DFT results

Mg$_{2}$HfGa$_{5}$ [P$\bar{1}$, no. 2], neutral native Ga interstitial, pure-element reservoirs, 32-atom supercell; HSE06 (remark: doubtful: it includes the strain energy of another functional's geometry); defect formation energy 1.4 eV
GaAl$_{4}$P$_{4}$Sb [Cm, no. 8], neutral P vacancy (site 2 of 4), pure-element reservoirs, 30-atom supercell; r2SCAN; defect formation energy 4.0 eV
GeBi2Se4 [R-3m], neutral Ge-on-Bi antisite, under +0.8% of biaxial strain in the (0001) plane (on the ordered crystal's own axes), 28-atom cell, from the pure elements; PBEsol; defect formation energy -0.2 eV
PbSnSe$_{2}$ [P$\bar{1}$, no. 2], neutral Pb vacancy, pure-element reservoirs, 32-atom supercell; SG4 (remark: doubtful: it includes the strain energy of another functional's geometry); defect formation energy 1.4 eV